Computed values

ThNiPb [F-43m], (110) surface, 11.6 Å film; HSEsol+SOC; work function 3.61 eV
Sn3ZnO4 [Amm2], sheet, 3 layers; HSE06+D3; calculated bandgap 1.72 eV
orthorhombic Mo1 Nb1 S8 Zr2 [Imm2], neutral vacancy on the S sublattice (site 4 of 4), 24-atom cell; HSE12s; DOS within ~0.4 eV of EF 0.289 states/eV per atom
hexagonal Co4 Mo1 Nb1 [P-6m2], neutral vacancy on the Nb sublattice, 36-atom cell; PBEsol+DMFT; largest paramagnetic-state d-shell local moment at long times 0.453 μB; instantaneous d-shell moment (maximum over sites) 1.812 μB